According to r2SCAN meta-GGA, Cu2AsCl (space group P3m1) has a lattice parameter along the a axis of 3.388 angstrom, a unit-cell parameter c of 6.878 angstrom, a density of 5.767 g cm⁻³, a mean distance to the closest neighbouring atom of 2.368 angstrom and a minimum distance between any two atoms of 2.257 angstrom. At the r2SCAN meta-GGA level, Sb_{S} (site 1 of 2) in potassium iridium sulfide KIrS2 (space group R3m) (sublattice concentration 1/14) shows a lattice parameter along the a axis of 3.728 angstrom, a unit-cell parameter c of 20.70 angstrom, an average bond length at the dopant site (3 nearest neighbors) of 2.564 angstrom and a volumetric strain based on volume per atom of 2.982 %. According to r2SCAN meta-GGA, Pb_{Nb} (7-fold site) in niobium selenide Nb5Se4 (space group I4/m) (sublattice concentration 1/15) has a lattice parameter along the a axis of 10.01 angstrom, a unit-cell parameter c of 3.528 angstrom, an average bond length at the dopant site (7 nearest neighbors) of 2.916 angstrom and a volumetric strain based on volume per atom of 3.659 %. According to DFT (PBEsol), Fe4Co3Pd intermetallic (space group I4/mmm) has a lattice parameter along the a axis of 3.835 angstrom and a unit-cell parameter c of 12.60 angstrom. At the r2SCAN meta-GGA level, In_{Ta} in alpha-Ta2C (sublattice concentration 1/18) shows a lattice parameter along the a axis of 3.118 angstrom, a unit-cell parameter c of 4.964 angstrom, an average bond length at the dopant site (3 nearest neighbors) of 2.430 angstrom and a volumetric strain based on volume per atom of 0.962 %. At the r2SCAN meta-GGA level, Ru_{Ir} (site 1 of 2) in strontium iridium phosphide SrIr2P2 (space group P32) (sublattice concentration 1/18) shows a lattice parameter along the a axis of 6.729 angstrom, a unit-cell parameter c of 7.109 angstrom, an average bond length at the dopant site (4 nearest neighbors) of 2.340 angstrom and a volumetric strain based on volume per atom of -0.101 %. At the r2SCAN meta-GGA level, the magnesium scandium selenide MgSc2Se (space group R-3m) shows a lattice parameter along the a axis of 3.618 angstrom, a unit-cell parameter c of 24.36 angstrom, a density of 3.486 g cm⁻³, a mean distance to the closest neighbouring atom of 2.795 angstrom and a minimum distance between any two atoms of 2.665 angstrom. According to r2SCAN meta-GGA, Hg_{Al} (next to 2 As and 2 P) in Ga4Al3P3As4 (space group Cm) (sublattice concentration 1/6) has a lattice parameter along the a axis of 28.35 angstrom, a lattice parameter b of 3.972 angstrom, a unit-cell parameter c of 5.583 angstrom, an average bond length at the dopant site (4 nearest neighbors) of 2.551 angstrom and a volumetric strain based on volume per atom of 1.352 %.